First-principles data

an O vacancy near the interface of orthorhombic HfO2(100) on amorphous SiO2, 0.3 Å into the orthorhombic HfO2 from interface 2, at a site bonded to 2 Hf + 1 Si
functional: HSE
remark: one site in one model; a metastable level; the defect moves or rebonds away from this site; a nearby site is lower; a lower state of another sort isn't counted; not converged with the cell's size; this method missed its lab check; includes rebonding
vertical level above valence band of orthorhombic HfO2 (charge +1 to +2): 0.37 eV
mass-weighted displacement ΔQ between the charge states (+2/+1): 16.1 amu^½ Å

single oxygen vacancy near the interface between (100)-oriented orthorhombic HfO2 and the amorphous Al2O3 beneath it, a-Al2O3 side, 4.2 Å from interface 1, site with 3 Al nearest neighbors
functional: HSE
remark: one site in one model; a metastable level; not converged with the cell's size; a lower structure may be missing; this method missed its lab check; includes rebonding
vertical level above valence band of orthorhombic HfO2 (charge +2 to +1): 5.81 eV
relaxation energy after the vertical transition (charge +2 to +1): 1.88 eV
vertical level above valence band of orthorhombic HfO2 (charge +1 to +2): 1.37 eV
relaxation energy after the vertical transition (charge +1 to +2): 2.56 eV
mass-weighted displacement ΔQ between the charge states (+2/+1): 11.5 amu^½ Å